With LAK, we obtain for Mg2Zn2Se3Te in Cm (remark: doubtful: it includes the strain energy of another functional's geometry) a Zn4Se3Te–Mg4Se3Te mixing energy (Cm endmembers as reference) of 33.01 meV atom⁻¹.
With LAK, we obtain for ordered Mg0.25Zn0.75Se0.75Te0.25 in Cm, monoclinic (remark: doubtful: it includes the strain energy of another functional's geometry) a Zn4Se3Te–Mg4Se3Te mixing energy (Cm endmembers as reference) of 6.370 meV atom⁻¹.